DFT results

Q: What does DFT-r2SCAN give for B-tantala [C2/c] (-4.5% uniaxial strain along [100], other dimensions held) (remark: doubtful)?
A: The hole effective mass (harmonic mean over directions) is 3.633 m₀.

Task: estimate the HLE17 result for BrCINPSr2 [Pm] (remark: doubtful).
Answer: hole effective mass (harmonic mean over directions) 1.919 m₀

Task: estimate the DFT-PBEsol result for Mg2S4SeZn3 [Imm2] (remark: doubtful).
Answer: hole effective mass (harmonic mean over directions) 0.486 m₀

Q: What does DFT-PBEsol give for MgO8Te2Zn [P2] (on the lattice of MgZnW2O8)?
A: The hole effective mass (harmonic mean over directions) is 2.801 m₀.

Q: What does DFT (LDA) give for In3Al2B3P8 [P222]?
A: The hole effective mass (harmonic mean over directions) is 0.244 m₀.

Q: What does DFT-r2SCAN give for R-niobium(V) oxide [C2/m] (+0.75% biaxial strain in the (100) plane)?
A: The hole effective mass (harmonic mean over directions) is 1.955 m₀.

Q: What does SCAN give for BaO6SrZr2 [Amm2] (remark: doubtful)?
A: The hole effective mass (harmonic mean over directions) is 1.289 m₀.

Task: estimate the DFT (LDA) result for silicon [C2/m] (+2.4% biaxial strain in the (010) plane).
Answer: hole effective mass (harmonic mean over directions) 0.248 m₀, strain-induced change in total energy 14.16 meV/atom and ⟨σ∥⟩ (tension positive) 4.526 GPa
Experiment gives unstrained Si (Fd-3m) a hole mass of 0.55 m_e (density-of-states).

Task: estimate the r²SCAN+D3(BJ)-ATM result for C22H32Se4 [P-1].
Answer: hole effective mass (harmonic mean over directions) 1.649 m₀

Q: What does GAM give for indium disilicate [Fd-3m] (+2% biaxial strain in the (001) plane)?
A: The hole effective mass (harmonic mean over directions) is 1.715 m₀, the strain-induced change in total energy is 9.695 meV/atom and the ⟨σ∥⟩ (tension positive) is 8.160 GPa.

Q: What does DFT-PBEsol give for AlS3Sc3Se3 [R3]?
A: The hole effective mass (harmonic mean over directions) is 0.427 m₀.

Q: What does DFT-PBEsol give for SSe2Zn3 [P3m1]?
A: The hole effective mass (harmonic mean over directions) is 0.290 m₀.

Task: estimate the TASK result for Na2CN2 [C2/m] (+2% biaxial strain in the (001) plane, other dimensions held) (remark: doubtful).
Answer: hole effective mass (harmonic mean over directions) 2.473 m₀

Q: What does rVV10 give for C2H16B9N [P21]?
A: The hole effective mass (harmonic mean over directions) is 3.235 m₀.

Q: What does DFT-r2SCAN give for MgMo2O8Pb [I-4]?
A: The hole effective mass (harmonic mean over directions) is 1.809 m₀.

Task: estimate the r²SCAN+rVV10 result for C4H4S2 [P21] (remark: doubtful).
Answer: hole effective mass (harmonic mean over directions) 3.396 m₀